CsCl-type NiAl Σ3 (112)[1-10] symmetric tilt boundary with Zn replacing Ni, 1.24 solute atoms per nm²; r²SCAN (remark: not checked against measurements); segregation energy from the same sort of site in bulk NiAl (negative if bound) at the most stable site: -0.34 eV